DFT results

transition state in the aqueous oxidation of the Si-Sb bond of SiH2(OH)-SbH2 (a cluster model of antimony-doped silicon) by H2SO5, 3 further explicit waters, etchant at 1 mol/L, its parts already together, one-step oxidation; at this point: Si-O forms, Sb-O forms, Si-Sb breaks, O-O breaks and 2 H transfers by ωB97M-V/SMD//B3LYP-D4 → WBI of the Si–Sb bond to the leaving group 0.96, partial charge on the central Si from IAO population analysis 0.84 e, IAO partial charge of the leaving antimony atom 0.20 e, Wiberg index of the developing Si···O bond 0.28